DFT results

LaPtSiGe in Amm2
functional: GGA-PBEsol
longitudinal speed of sound in a polycrystal: 4.614 km/s
transverse speed of sound in a polycrystal: 2.484 km/s
elastic Debye temperature: 304.6 K

In2CrTeO8 in Cmmm
functional: GGA-PBEsol
longitudinal speed of sound in a polycrystal: 6.657 km/s
transverse speed of sound in a polycrystal: 3.457 km/s
elastic Debye temperature: 506.8 K